First-principles data

WSi2 (I4/mmm), C11b structure, under a constant hydrostatic pressure of 8 GPa, in tension along [100], other stresses relaxed, stress and strain counted from the hydrostatic state; DFT (r2SCAN) (remark: past the first instability in r2SCAN); shortest Si-Si distance (among the unstrained crystal's neighbours, at the highest stress) 2.49 Å; longest Si-Si distance (among the unstrained crystal's neighbours, at the highest stress) 2.72 Å; shortest W-Si distance (among the unstrained crystal's neighbours, at the highest stress) 2.56 Å; longest W-Si distance (among the unstrained crystal's neighbours, at the highest stress) 2.68 Å
Si (Fd-3m), ordered alloy with As on 1 of 8 Si sites, neutral Si7As cell of symmetry P-43m, in shear on (111) along [11-2], other stresses relaxed; DFT (r2SCAN); shortest Si-Si distance (among the unstrained crystal's neighbours, at the highest stress) 2.33 Å; longest Si-Si distance (among the unstrained crystal's neighbours, at the highest stress) 2.46 Å; shortest Si-As distance (among the unstrained crystal's neighbours, at the highest stress) 2.41 Å; longest Si-As distance (among the unstrained crystal's neighbours, at the highest stress) 2.53 Å